Calculated properties

## trigonal V2N (space group No. 162), Ga diffusing by the vacancy mechanism, V-site substitutional–vacancy pair, vacancy also on the V site
optB86b-vdW on r²SCAN geometries results
remark: not checked against measurements
E_b(solute–vacancy), with E_b > 0 for attraction: 0.47 eV

## bare Si(100), with buckled dimers (p(2×2)), N atom (bonded to 2 C and Ta, and to Si of the surface; one of 2 alike) of intact adsorbed Ta(NtBu)(NEt2)3, coverage 0.42 per nm²
r²SCAN ΔSCF on r²SCAN+rVV10 geometries results
remark: not checked against measurements; at best metastable, as a reacted form is lower
N 1s core-electron binding-energy shift compared with N bonded to 2 C and Ta in isolated gas-phase Ta(NtBu)(NEt2)3: 1.27 eV
initial-state part of the N 1s shift (relative to N bonded to 2 C and Ta in gaseous Ta(NtBu)(NEt2)3): 2.82 eV
final-state (screening) part of the N 1s shift (relative to N bonded to 2 C and Ta in gaseous Ta(NtBu)(NEt2)3): -1.55 eV

## hexagonal WC (space group No. 187), Ta randomly substituted for W, concentration 24% on the tungsten sublattice, 11.8 per 100 sites overall, frozen ions, orientationally averaged
r²SCAN + Kubo-Greenwood on PBEsol geometries results
ρ_0: 27.9 μΩ cm
residual resistivity per unit defect concentration: 2.4 μΩ cm per % of sites

## a-HfO2 with OH coverage of 6.7 nm⁻², Cl atom (bonded to Ge, and to Hf of the surface) of intact adsorbed GeCl4, θ = 0.84 nm⁻²
HSE06 ΔSCF on r²SCAN+rVV10 geometries results
remark: its lab check passed, but had no case like this; one small patch, and a learned potential made the glass; at best metastable, as a reacted form is lower
Cl 2p3/2 core-level binding energy (CLBE, from the surface's pre-adsorption vacuum level, aligned to one measured peak): 203.12 eV

## w-AlN, B_Al-N_i complex, charge +2, Cs symmetry, local vibrational mode: the 5th highest of 5, in a phonon gap
r2SCAN results
fractional contribution of the defect's boron atom to the kinetic energy of the mode: 0.11
mode kinetic energy fraction on the larger contributor of 2 nearby Al atoms: 0.09
mode kinetic energy fraction on N at 1.47 Å from the defect B atom (higher value of 2 such neighbors): 0.07
KE(N)/KE(mode) for N at 1.47 Å from defect B (lower ratio of 2 such atoms): 0.07
mode kinetic energy fraction on the smaller contributor of 2 nearby Al atoms: 0.07
fraction of the mode's kinetic energy on an N atom 1.42 Å from the defect N (larger fraction of 2 such atoms): 0.05

## low-density amorphous InGaZnO4 (5.53 g/cm³), O atom (bonded to 1 In, 1 Ga and 2 Zn; 3.02 Å from the defect) at an O vacancy with one H 2.2 Å away (charge -1; as H on metal; the missing O was bonded to 2 In and 1 Ga; the metals nearest to the vacant site are In at 1.4 Å, In at 1.9 Å, Ga at 2.9 Å, Zn at 3.0 Å and Ga at 3.1 Å)
r2SCAN results
remark: not checked against measurements; a learned potential made the glass; it may ionize in a larger cell; metals trap two of the electrons, and in HSE06 such forms are almost never as stable as charge +1; without the cell's charged background, about 0.2 eV higher per unit of positive charge; with the core hole its sign may differ
initial-state contribution to the O 1s binding energy shift from the average over O atoms in the defect-free film: -0.41 eV
initial-state O 1s core-level shift (CLS) from the same atom's binding energy in the pristine structure: -0.34 eV

## amorphous hydrogenated silicon carbide (a-SiC:H) containing 42 at.% hydrogen (Si40C44H60 model), reaction Si-C + HCl → Si-Cl + H-C of one molecule with one Si-C bond, one site picked for a low TS, d(Si–C) = 1.9 Å, CN(attacked Si) = 4 C, CN(leaving C) = 4 Si, ∠Si–C–Si = 84°, 104°, 136° to the bond
rev-vdW-DF2 on r²SCAN+rVV10 geometries results
remark: barely checked against measurements; the glass is a bond-switching model; probably about 0.2 eV too low, to judge by coupled cluster on molecules; the highest of 2 saddles
energy of the transition state with respect to the separated reactants (free molecule and glass): 0.45 eV
barrier height from the molecule's lowest-energy configuration adjacent to the bond: 0.63 eV

## hexagonal InN (P63mc) in which Sn substitutes for 2.78% of the In (dopant concentration 8.9×10²⁰ cm⁻³), neutral dopants in a periodic supercell, undoped r2SCAN lattice parameters, without SOC
TASK on r²SCAN geometries results
remark: not checked against measurements
Fermi level position above the CBM: 1.540 eV